First-principles data

A Ge dangling bond (backed by two Si and one Ge) (charge -1; 0.3 Å into the Si0.5Ge0.5 from the interface; nearest its centre are Ge at 0.0 Å, Si at 2.4 Å and Si at 2.5 Å) in a stack of relaxed-Si0.5Ge0.5(001)/SiO2 heterostructure was studied in PBEsol on HSE06 geometries (remark: atoms' shifts narrowly missed their lab check; one small model of the interface; the alloy is an ordered stand-in), where its initial-state Ge 2p binding-energy shift caused by the defect (one atom 0.0 Å from the defect's centre) equals -1.21 eV, its initial-state Si 2p binding-energy shift caused by the defect (one atom 2.4 Å from the defect's centre) equals -0.69 eV, its initial-state Si 2p binding-energy shift caused by the defect (one atom 2.5 Å from the defect's centre) equals -0.58 eV, its initial-state Ge 2p binding-energy shift caused by the defect (one atom 2.5 Å from the defect's centre) equals -0.54 eV, its initial-state O 1s binding-energy shift caused by the defect (one atom 3.2 Å from the defect's centre) equals -0.35 eV and its initial-state O 1s binding-energy shift caused by the defect (one atom 3.3 Å from the defect's centre) equals -0.53 eV.